Simulation summary

hybrid DFT (HSE06) predicts that WOCl3 [No. 44] has a theoretical least direct gap of 1.39 eV.